First-principles data

HSE06 run on CuMgBa (space group P4/nmm, No. 129) finished: density of states within about 0.2 eV of the Fermi energy = 0.618 states/eV per atom
PBEsol run on Ni4Pd (space group C2/m, No. 12), (100) facet, 10.8 Å thick film finished: density of states within about 0.2 eV of the Fermi energy = 1.674 states/eV per atom, electron spin polarization in an energy window around EF = -77.45 %, maximum site-projected spin moment = 0.761 Bohr magnetons
HSE06 run on BiMg5 (space group P-62m, No. 189), (10-10) facet, 9.6 Å thick film (remark: doubtful) finished: density of states within about 0.2 eV of the Fermi energy = 0.396 states/eV per atom
MS-B86bl run on Ir5Pt (space group Cmmm), (100) surface, 7.7 Å film (remark: doubtful) finished: density of states within about 0.2 eV of the Fermi energy = 1.362 states/eV per atom
HISS run on Mn2AlSi (space group P4/mmm) finished: density of states within about 0.2 eV of the Fermi energy = 0.361 states/eV per atom, electron spin polarization in an energy window around EF = -49.65 %, maximum site-projected spin moment = 3.266 Bohr magnetons
HSE06 run on RhHfAs (space group Pnma, No. 62), (010) facet, 7.8 Å thick film finished: density of states within about 0.2 eV of the Fermi energy = 0.330 states/eV per atom
MS-B86bl run on AlZnNi4Zr2 (space group P-3m1, No. 164), (10-10) facet, 3.5 Å thick film finished: density of states within about 0.2 eV of the Fermi energy = 0.862 states/eV per atom
HISS run on SrIrRh2Ga4 (space group R-3m) finished: density of states within about 0.2 eV of the Fermi energy = 0.318 states/eV per atom
r2SCAN run on hexagonal close-packed tin, (10-11) facet, 10.2 Å thick film finished: density of states within about 0.2 eV of the Fermi energy = 0.599 states/eV per atom
PBEsol run on RhAu8 (space group I4/mmm), (100) surface, 8.6 Å film (remark: doubtful) finished: density of states within about 0.2 eV of the Fermi energy = 0.441 states/eV per atom
LDA run on AlPt5Mg4 (space group P4/mmm, No. 123) finished: density of states within about 0.2 eV of the Fermi energy = 0.269 states/eV per atom
PBEsol run on Ga4Ti2La (space group I4/mmm, No. 139), (100) facet, 10.3 Å thick film finished: density of states within about 0.2 eV of the Fermi energy = 1.085 states/eV per atom